Simulation summary

## ScMo5 (C2/m, monoclinic)
MACE-MPA-0 (machine-learned potential) results
average volume per atom: 16.4 Å³/atom